DFT results

We ran PBEsol on HSE06 geometries on the Cr_Ti defect in anatase titania (charge +2, spin 1, about Cs symmetry, nucleus: Ti with 6 O at 1.86 to 2.02 Å, 3.0 Å from the atom with the most spin, mean of 2 alike) (remark: hardly checked against measurements for such a metal; a lower, rearranged state exists; the ground state is unsure; not a gapped ground state in this method) and found that its A_iso(⁴⁷Ti) is -3.81 MHz and its A_dip(⁴⁷Ti) (A∥ = A_iso + 2A_dip) is -0.40 MHz.